[RPBE//r2SCAN+rVV10] β-Si3N4(0001) with 6.0 NH2 and 6.0 NH per nm², etch step (*N)2(*NH)GeF + HF(g) + H2O(g) → (*N)2GeF2···*NH2 + H2O(g) (HF adding across the Ge-N back bond (to *NH), with H2O as the proton's relay; Ge in place of the reacting Si atom), 1.50 nm² cell (remark: not checked against measurements): energy change on co-adsorbing the two unreacted molecules (negative means bound) = -0.62 eV, ΔE_rxn with reactants and products at infinite separation = 0.45 eV, E(adsorbed products) − E(separated reactants) = 0.25 eV, energy required to desorb the volatile reaction product = 0.20 eV
[HSE06] cubic In2O3, V_{In} defect, charge +2, spin 3/2, on the In site with 6 O at a mean 2.19 Å, about C2 symmetry, nucleus: In with 6 O at 2.12 to 2.47 Å, 4.16 Å from the atom with the most spin, mean of 2 alike (remark: a lower, rearranged state exists; the state is in doubt; the ground state is unsure): NQCC of ¹¹⁵In = 211 MHz, η_EFG = 0.35, Voronoi spin population of the atom = -0.001 electrons, PAW-sphere s spin population of the atom = -0.001 electrons, l = 1 component of the spin population in the atom's PAW sphere = -0.001 electrons, N_d↑ − N_d↓ in the atom's PAW sphere = 0.001 electrons
[rev-vdW-DF2] Co(CO)3(NO)* dissociation into Co(CO)2(NO)* and CO* on the Al/Co-terminated CoAl(110) surface (remark: this method missed its lab check): activation energy from the adsorbed reactant = 0.15 eV, saddle-point energy with respect to the gaseous reactant = -2.69 eV
[ωB97X-D3(BJ)] gaseous LaCl3(OMe2)⁺, doublet, cation of: trichloro(dimethyl ether)lanthanum: zero-point energy E_ZP = 2.309 eV
[r2SCAN] InGaZnO4 in the amorphous state, Ga atom (bonded to 4 O; 3.48 Å from the defect) at interstitial H (charge -1; as H on metal; nearest metals Zn at 1.7 Å, Ga at 1.9 Å, In at 3.0 Å, In at 3.3 Å and Zn at 3.4 Å) (remark: such values missed their lab check; a learned potential made the glass; usually not the lowest form at this charge): ⁷¹Ga quadrupole coupling C_Q (eQV_zz/h) = -18.7 MHz, quadrupolar asymmetry = 0.14
[DD-PBE0 on HSE06 geometries] α-quartz SiO2, V_{O} defect, charge -1, spin 1/2, about C1 symmetry, nucleus: O with 2 Si at 1.60 to 1.62 Å, 3.74 Å from the atom with the most spin (remark: a lower, rearranged state exists): ¹⁷O hyperfine coupling (A_xx + A_yy + A_zz)/3 = -8.54 MHz, A_dip(¹⁷O) (A∥ = A_iso + 2A_dip) = -0.78 MHz, ¹⁷O NQCC = -5.65 MHz, Voronoi spin population of the atom = 0.018 electrons
[harmonic transition-state theory on RPBE//rev-vdW-DF2] CHCHCHC(ads) → CCHCHC(ads) + H(ads) on the Rh(111) surface: log10(k_f/s⁻¹) at 200 °C = 10.4, log10(k_f/s⁻¹) at 300 °C = 10.9, log10(k_f/s⁻¹) at 400 °C = 11.3, log₁₀(k_−1/s⁻¹), reverse step, per site with θ = 1 for each reacting adsorbate, T = 300 °C = 8.1
[ωB97X-D3(BJ)] gaseous Rh(allyl)3, name: tris(allyl)rhodium: zero-point energy E_ZP = 5.886 eV
[r2SCAN] P42/nmc tetragonal modification of HfO2, clamped to the polar phase's (001) plane at -2% biaxial strain, in its own lowest orientation (remark: not checked against measurements): short lattice constant of the pseudocubic cell = 4.929 Å, pseudocubic lattice parameter b_pc, with a_pc ≤ b_pc ≤ c_pc = 5.142 Å, longest pseudocubic axis = 5.221 Å
[r2SCAN-D4//ωB97X-D3(BJ)] dissociative (e,2e) reaction of gas-phase SrBr leading to Br⁺ and atomic Sr (remark: not checked against measurements): thermochemical reaction threshold ΔE(0 K) = 15.84 eV
[ωB97X-D3(BJ)] gaseous AuS⁻, singlet, anion of: gold monosulfide: Au–S interatomic distance = 2.205 Å
[HSE06 (partly with r2SCAN force constants) + T-matrix and Boltzmann transport] cubic C [Fd-3m], La_{C} defect, charge +1, no free-carrier scattering, 1e20 defects/cm³ (remark: the same calculation in r2SCAN missed its lab check on dopants that give free carriers; from a small supercell, whose images affect the defect strongly): avg. phonon-defect relaxation rate 1/τ_def (f = 4 THz) = 19 ns⁻¹, avg. phonon-defect relaxation rate 1/τ_def (f = 6 THz) = 470 ns⁻¹, avg. phonon-defect relaxation rate 1/τ_def (f = 8 THz) = 360 ns⁻¹, avg. phonon-defect relaxation rate 1/τ_def (f = 12 THz) = 76 ns⁻¹, avg. phonon-defect relaxation rate 1/τ_def (f = 16 THz) = 140 ns⁻¹, avg. phonon-defect relaxation rate 1/τ_def (f = 24 THz) = 170 ns⁻¹
[LAK on r2SCAN geometries] amorphous mixed oxide of indium, gallium and zinc in the atomic proportions 2:1:1, H atom (of a hydroxyl; nearest O at 0.986 and 1.69 Å; its O has In at 2.24 Å (which has 5 O), In at 2.29 Å (6 O), In at 2.31 Å (5 O)) at an O vacancy holding two H (charge +2; as one H on metal and a hydroxyl; the missing O was bonded to 1 In, 1 Ga and 1 Zn; nearest metals Ga at 1.8 Å, Zn at 2.1 Å, In at 2.1 Å, Ga at 3.0 Å and Zn at 3.6 Å) (remark: such values missed their lab check, which had only other elements; a learned potential made the glass; includes a lasting rearrangement of the glass): ²H quadrupolar coupling constant (C_Q) = 0.221 MHz, quadrupolar asymmetry = 0.06
[a collision-limit estimate on ωB97M(2)//PBE0-D3(BJ)] gas-phase reaction GaH2(OEt) → GaH(OEt) + H (remark: not checked against measurements): log10 k_∞ (s⁻¹), upper bound, 200 °C = -20.0, log10 k_∞ (s⁻¹), upper bound, 300 °C = -13.6, log10 k_∞ (s⁻¹), upper bound, 400 °C = -9.1
[a collision-limit estimate on ωB97M-V//PBE0-D3(BJ)] gas-phase reaction SiH3(NHtBu) → SiH3 + NHtBu (remark: not checked against measurements): log10 k_∞ (s⁻¹), upper bound, 200 °C = -26.1, log10 k_∞ (s⁻¹), upper bound, 300 °C = -18.2, log10 k_∞ (s⁻¹), upper bound, 400 °C = -12.7
[ωB97M-V//ωB97X-D3(BJ)] gas-phase dissociative ionization e⁻ + tBuCOOH → CH3C(CH2)(CH3)C(O)OH⁺ (rearranged) + H + 2 e⁻, parent molecule: pivalic acid: thermochemical reaction threshold ΔE(0 K) = 10.96 eV
[PBE0-D3(BJ)//ωB97X-D3(BJ)] vapor-phase oxidative addition (OA) step Ir(CH2CHCH2)(CO)3 + Si2H6 → Ir(CH2CHCH2)(SiH3)2(CO)3 (remark: the same calculation in ωB97M-V missed its lab check on activation energies; part of the path wasn't followed, so the barrier may be higher): singlet TS enthalpy relative to isolated reactants (T = 298 K) = 59.5 kJ/mol
[r2SCAN] tetragonal Al2 Cu1 [I4/mcm], O_{i} defect, under 1 bar of O2, if no compound forms (remark: not checked against measurements; beyond the dilute limit, so only a formal value): log₁₀ solubility of O (O/host atomic ratio) at 100 °C = 49.1, log₁₀ solubility of O (O/host atomic ratio) at 400 °C = 24.9, log₁₀ solubility of O (O/host atomic ratio) at 800 °C = 13.8
[r2SCAN + T-matrix and Boltzmann transport] In1 N1, Mg_{In} defect, charge -1, no free-carrier scattering, 1e20 defects/cm³, averaged over directions (remark: this method missed its lab check on dopants that give free carriers): κ_lat at 300 K with the defects modeled as pure mass disorder = 70.8 W/mK
[ωB97M-V/SMD//B3LYP-D4] Si-Si cleavage reaction between F⁻(aq) and the SiH2(SiH3)-SiH3 cluster model of silicon, 1 further explicit water, etchant at 1 mol/L, associative path (remark: this method missed its lab check; the change with temperature is unreliable; rough, as its top isn't a saddle; with so few waters the separated reactants lie too high, so the etchant seems too reactive): largest free energy barrier at 80 °C measured from the reactants or any preceding minimum = 63.5 kJ/mol, log₁₀(k_TST/s⁻¹) per bond (80 °C, [etchant] = 1 M) = 3.5
[r2SCAN] amorphous mixed oxide of indium, gallium and zinc in the atomic proportions 10:1:1, In atom (bonded to 6 O; 3.96 Å from the defect) at interstitial H (charge +1; as a hydroxyl; nearest metals Zn at 2.2 Å, In at 2.6 Å, In at 2.7 Å, In at 2.8 Å and In at 2.9 Å) (remark: such values missed their lab check, which had only other elements; a learned potential made the glass): ¹¹⁵In NMR quadrupolar coupling parameter C_Q = 80 MHz, quadrupolar asymmetry = 0.54
[r2SCAN+rVV10] coherent epitaxial V film on Cu(111), 1 monolayer: work function (WF) = 5.78 eV, nearest-neighbor distance from the first layer to substrate Cu = 2.64 Å, mean Bader charge per first-layer atom = 0.22 e, unsigned Hirshfeld spin moment per atom in the outermost layer = 0.00 μ_B, first moment of the top layer's d-projected DOS relative to E_F = 0.56 eV
[ωB97M-V/SMD//B3LYP-D4 with no outer waters] [In(H3SiO4)(H2O)5]2+ (solvent: water), octahedral, singlet, ligand bound by 1 O, protonated at O ×3; ligand, in any protonation state: silicate: WBI between In and the ligand's donor O = 0.49, WBI_min(In–OH2) = 0.30, WBI_max(In–OH₂) = 0.32
[PBEsol] perovskite (SrTiO3)_8 cell with Mg occupying 1 and Ta occupying 2 of the Ti positions, lowest arrangement found, stress-free, space group P1, pseudocubic axes a ≤ b ≤ c, single domain at 0 K and fixed strain (remark: the same calculation in r2SCAN+rVV10 missed its lab check; the cell is polar, so this may be a frozen ferroelectric's response; its symmetry isn't settled; omits the quantum motion that keeps real SrTiO3 non-polar): avg. static dielectric constant κ = 197, static ε_r (E ∥ a) = 270, static ε_r along b = 259, static dielectric tensor component ε_cc = 60.4